## TiCoNi₂Al₂, slab cut parallel to the (010) plane, ca. 12 Å thick, in the ordered crystal's own setting, outermost Al sites occupied by Ge
LDA results
work function φ: 5.0 eV

## ordered Ta₃W₀.₅Mo₀.₅(100) (I4/mmm), 4.6 Å thick layer
PBEsol results
work function φ: 4.7 eV

## Sc₃Pd₂Cu(101̄0) (P3̄m1), 4.0 Å thick layer
PBEsol results
work function φ: 3.2 eV

## Sc₃Pt₂Ag₃(101̄0) (P6̄2m), 6.3 Å thick layer
HSE06 results
work function φ: 3.6 eV

## LaIrGe, slab cut parallel to the (001) plane, ca. 10 Å thick, in the ordered crystal's own setting, outermost La sites occupied by Sc
LDA results
work function φ: 4.4 eV

## AgS₂(001) (Pa3̄), 6.1 Å thick layer
HISS+SOC results
work function φ: 5.9 eV

## AgTeSe4 (P2/c), (010) surface, 7.9 Å film
optPBE-vdW results
work function φ: 5.8 eV

## PdNiCu4, (110) film, about 9 Å thick, with Zn for the outermost Cu
PBEsol results
work function φ: 4.7 eV